Calculated properties

Task: estimate the PBEsol result for In2BiSbS6 (No. 31) ((100) in-plane biaxial strain of +1.5%).
Answer: calculated min. direct gap 1.563 eV

Task: estimate the PBEsol result for HfNb3CN3 (Amm2).
Answer: calculated band gap Eg 0.00 eV

Q: What does PET-OMat-S (machine-learned potential) give for Ca2PCl (No. 166)?
A: The GH is 19.90 GPa, the isotropic Young's modulus in the Voigt–Reuss–Hill (VRH) scheme is 49.96 GPa, the elastic stiffness c11 is 73.75 GPa, the elastic stiffness c12 is 22.57 GPa, the elastic stiffness c13 is 16.82 GPa and the elastic stiffness c33 is 52.00 GPa.

Task: estimate the PBEsol result for Ca2O2Br2Cl (No. 8).
Answer: bulk modulus B 29 GPa

Q: What does PBEsol give for YSc3Al4Si4 (No. 8)?
A: The ΘD (elastic) is 550.0 K.

Q: What does r2SCAN give for RhPt5 (No. 12)?
A: The V/N is 15.0 Å3/atom.

Q: What does PBEsol give for titanite-type CaGe2O5 (No. 15) ((001) plane strained biaxially by +2%, remaining dimensions unchanged)?
A: The total (electronic + ionic) dielectric constant is 13.0.
When unstrained CaGe2O5 (phase not stated) is measured, the static permittivity is 10.9 (ceramic, at 10 GHz).

Q: What does MACE-MPA-0 (machine-learned potential) give for AlNb2C2 (Immm)?
A: The lowest optical-branch frequency at the BZ center (negative for an imaginary mode) is 139.9 cm-1.

Q: What does sX-LDA give for GaB2P2Sb (No. 156)?
A: The calculated min. direct gap is 0.771 eV.

Q: What does PBEsol give for MgCd2ZnTe4 (Pmm2)?
A: The polycrystalline shear wave velocity is 1.688 km/s and the ΘD (elastic) is 177.2 K.

Task: estimate the r2SCAN result for TiZrVSe6 (R3) (on the lattice of TiZrSnSe6).
Answer: electronic density of states near the Fermi level (within about 0.2 eV) 0.409 states/eV per atom, DOS spin polarization near EF 67.62 % and maximum spin magnetic moment on a single atom 1.526 μ_B

Q: What does r²SCANh give for Ga2BiAs (No. 115) (remark: doubtful: the k-mesh, or the interpolation on it, may be too coarse)?
A: The calculated band gap Eg is 0.20 eV.

Task: estimate the r2SCAN result for In2P2S2Te5Se (No. 1) (uniaxial strain ∥ [010]: +1%).
Answer: E_strain 0.267 meV per atom and longitudinal stress in uniaxial tension (+) or compression (−) 0.259 GPa

Task: estimate the AM05 result for Zr3In (No. 194).
Answer: formation energy -0.27 eV per atom

Q: What does MACE-MPA-0 (machine-learned potential) give for Sr3Ga3Ge2SbO14 (P321) (remark: without LO-TO splitting)?
A: The highest phonon wavenumber at q = 0 (without LO–TO splitting) is 756 cm-1.

Q: What does r2SCAN give for ZnSe (zinc monoselenide) (No. 186) (keeping the ZnS lattice)?
A: The calculated band gap Eg is 2.56 eV.
As measured, unstrained ZnSe (cubic (Td)) has a band gap of 2.82 eV (single crystal, direct).